Computed values

PBEsol predicts that ZnHg2Te3 in C2 has a shortest Hg nearest-neighbour distance of 2.730 Å and a longest Hg bond length in the first coordination shell of 2.737 Å.

LDA predicts that Cd3Hg2S2Te3 in Cm has a shortest Hg nearest-neighbour distance of 2.538 Å and a longest Hg bond length in the first coordination shell of 2.785 Å.

PBE predicts that Cd2HgZnSe4 in Cm has a shortest Hg nearest-neighbour distance of 2.706 Å and a longest Hg bond length in the first coordination shell of 2.720 Å.

LDA gives Cd5Hg3Te8 in Pm a shortest Hg nearest-neighbour distance of 2.786 Å and a longest Hg bond length in the first coordination shell of 2.800 Å.

PBE gives ZnHgPb6Se8 in P2/m a shortest Hg nearest-neighbour distance of 2.535 Å and a longest Hg bond length in the first coordination shell of 2.535 Å.

LDA gives Zn5Hg3S8 in Pm a shortest Hg nearest-neighbour distance of 2.487 Å and a longest Hg bond length in the first coordination shell of 2.510 Å.

PBEsol gives Hg2P3Cl in C2/c a shortest Hg nearest-neighbour distance of 2.456 Å and a longest Hg bond length in the first coordination shell of 2.466 Å.

PBEsol gives HgAlGaS4 in P2 a shortest Hg nearest-neighbour distance of 2.540 Å and a longest Hg bond length in the first coordination shell of 2.543 Å.